Calculations on the band of the Si-O stretch of O bonded to Hf and Si (one mode per cell) at the reacting site after the step O-H* + O-Hf(OMe)3* → (O)2Hf(OMe)2* + MeOH (earlier: Hf(OMe)4 monomer binds at O-H and loses OMe as MeOH) on amorphous SiO2 surface model (OH coverage = 4.1 nm⁻²) (1.5 nm² cell) with rev-vdW-DF2 (remark: such values missed their lab check in r2SCAN+rVV10; one small patch, and a learned potential made the glass; the product may have lower forms) yield a harmonic frequency of 1001 cm⁻¹.